Simulation summary

crystal; symmetry; theory; formation energy [eV/atom]
SiB6S4; P-3m1; r²SCAN; -0.3
GaInHgS4; I-4; r2SCAN+rVV10; -0.6
NaTh4Ni4; Pmmn; r2SCAN+rVV10; -0.3
layered perovskite Nb2Sr2O7; Cmc2_1; r²SCAN; -3.2
PbBaOI2; C2/m; r2SCAN+rVV10; -1.8
ZnNa2Si2O6; Fdd2; r²SCAN; -2.5
Tl2Zr2N; P-3m1; r2SCAN+rVV10; -0.8
Sc2CuTlSe4; R3m; r²SCAN; -1.4